DFT results

At the ωB97M-V/SMD//B3LYP-D4 level, the first transition state for cleavage of the In–N bond in the InN cluster model In(OH)F(H2O)-NHIn(OH)2(H2O) by HF2⁻ in aqueous solution (3 further explicit waters, etchant at 1 mol/L, a path on which the metal first binds the new group; at this point: In-F forms and In-O breaks) shows a Wiberg bond order (WBO) of the indium–nitrogen bond to the leaving group of 0.46, an IAO charge on the central In atom of 1.54 e, an intrinsic atomic orbital (IAO) charge of the departing nitrogen of -1.00 e and an In-F Wiberg bond order (forming bond) of 0.16.